- monoclinic PdAu8Zn2 (space group C2/m, No. 12): DFT (r2SCAN) magnitude of e²qQ/h at the Zn site 4.99 MHz, highest NQR transition frequency for Zn 1.34 MHz
- Li3Mg2TaO6 (space group C2/m): DFT (r2SCAN) magnitude of e²qQ/h at the Ta site 724 MHz, highest NQR transition frequency for Ta 152 MHz